Simulation summary

Formula & Case & Method & Remark & Al 2p3/2 core-level binding energy (CLBE, from the surface's pre-adsorption vacuum level, aligned to one measured peak) [eV] \\
\hline
hydroxylated α-Al$_{2}$O$_{3}$(1$\bar{1}$02) substrate with 4.1 × 10¹⁴ terminal and 4.1 × 10¹⁴ bridging OH groups per cm² & surface Al atom (bonded to 5 O, and to O of the adsorbate; 1.6 Å below the adsorbate-free surface's top heavy atom; one of 2 alike) beside reacted acetylacetone (enol) (split into C5H7O2 (on Al) and H (on O)), coverage 0.82 per nm² & HSE06 ΔSCF on r2SCAN+rVV10 geometries & its calibration, in a metal, may not carry over; other products may be lower & 79.45 \\
hydroxylated wurtzite ZnO(0001) surface with 5.6 OH per nm² in bridge sites & Al atom (in C4H10Al; bonded to 2 C, and to 2 O of the surface) of reacted AlEt3 (split into C4H10Al (on O) and C2H5 (on Zn)), coverage 0.92 per nm² & PBEsol ΔSCF on r2SCAN+rVV10 geometries & its lab check passed, but had no case like this; the slab has an unscreened polarization field; the slab's own field lowers the top's lines by roughly 0.2 eV against the substrate's; its calibration, in a metal, may not carry over; other products may be lower & 76.33 \\